Computed values

## T-phase (P42/nmc) Hf<sub>0.5</sub>Zr<sub>0.5</sub>O<sub>2</sub> (112) film with 7 layers of metal ions and vacuum on both sides, pristine surface, alternating planes of hafnium and zirconium, indexed using lattice parameters 3.6, 3.6 and 5.2 Å
HSE06 on r2SCAN+rVV10 geometries results
remark: not checked against measurements; the film left that phase as it relaxed, and what it became depends on the search; the k-mesh can miss a band edge
ionisation energy (mean of both faces): 7.21 eV
electron affinity (mean of both faces): 2.13 eV
calculated band gap (counting any surface states): 5.1 eV